Simulation summary

a-SiO$_2$ (4.1 OH/nm²), reaction [CH3O3S]* + Ru(EtCp)2 → EtCp* + [CH3O3S]Ru(EtCp) (Ru(EtCp)2 = bis(ethylcyclopentadienyl)ruthenium) at a full inhibitor layer of methanesulfonic acid (bound by MeSO3H + OH* → CH3SO3* + H2O; 3.4 per nm²), 1.45 nm² slab cell, gas phase at 10 Pa; transition-state theory on r²SCAN+rVV10 (remark: not checked against measurements; from a constrained structure, not a true saddle; one patch of a glass that a learned potential made; the constraint may raise the top; the slab has a lower form; with estimated vibrations); log10 of the net rate per site in s⁻¹ at 150 °C, for this reaction in the absence of competing ones: -39.6; log10 of the net rate per site in s⁻¹ at 250 °C, for this reaction in the absence of competing ones: -32.7; log10 of the net rate per site in s⁻¹ at 350 °C, for this reaction in the absence of competing ones: -27.9